Q: What does DFT (r2SCAN) give for an atomically thin sheet of La2GeBr2 (biaxial in-plane strain ε = +1.6%)?
A: The CBM depth below vacuum is 4.09 eV.

Q: What does PET-OMat-S (machine-learned potential) give for B2NP (space group P-3m1) (remark: without LO-TO splitting)?
A: The highest Γ-point phonon frequency is 753 cm⁻¹.

Q: What does MACE-MPA-0 (machine-learned potential) give for Ti3NiSi4 (space group Pm) (+1.5% uniaxial strain along [001])?
A: The energy relative to the unstrained structure is 0.843 meV/atom and the σ (uniaxial, tension positive) is 1.309 GPa.

Task: estimate the DFT (r2SCAN) result for ScInN2 (space group R-3m) (remark: without LO-TO splitting).
Answer: highest Γ-point phonon frequency 600 cm⁻¹